First-principles data

[GGA-PBEsol] Ag5Cl4F in I4/mmm, tetragonal, +3% biaxial strain parallel to (100), zero out-of-plane strain: calculated band gap = 0.19 eV